Calculated properties

At the hybrid DFT (HSE06) level, vanadium at an interstitial site in zinc-blende Si₀.₅Ge₀.₅ (an ordered alloy, charge 0, spin 1/2, about C3v symmetry, nucleus: Si with 4 Ge at 2.39 to 2.48 Å and 1 V at 2.43 Å, 2.43 Å from the atom with the most spin, mean of 3 alike) (remark: the ground state is unsure; the isotropic part lacks core polarization) shows a ²⁹Si A-tensor principal component of least magnitude of 73.8 MHz, a ²⁹Si principal hyperfine coupling constant (intermediate in magnitude) of 74.8 MHz and a ²⁹Si A-tensor eigenvalue of greatest magnitude of 79.5 MHz.

According to hybrid DFT (HSE06), Ni on the Si site in sinoite (Si₂N₂O) (charge -2, spin 1, about C1 symmetry, nucleus: Si with 1 O at 1.64 Å and 3 N at 1.65 to 1.76 Å, 3.16 Å from the atom with the most spin) (remark: the isotropic part lacks core polarization) has a ²⁹Si A-tensor principal component of least magnitude of 1.75 MHz, a ²⁹Si principal hyperfine coupling constant (intermediate in magnitude) of 1.86 MHz and a ²⁹Si A-tensor eigenvalue of greatest magnitude of 2.85 MHz.